Computed values

Sr2ZnO3 [Immm]; PBEsol; transverse acoustic velocity v_T in polycrystalline form: 3.044 km s⁻¹; θ_D from elastic constants: 412.9 K
Mn2FeSi [F-43m], on the lattice of Mn2FeGe; rMGGAC (remark: doubtful); magnetic moment: 0.42 μB per atom
Rb2YSbTe4 [P2/m]; PBEsol; wavenumber of the lowest-lying optical phonon at the Brillouin zone centre (negative if imaginary): 37.62 cm-1; average electronic part of the relative permittivity: 9.240; static refractive index n(0) averaged over directions: 3.040
CaMg2Al2 [I4/mmm]; TM; cell volume per atom: 23.3 A^3/atom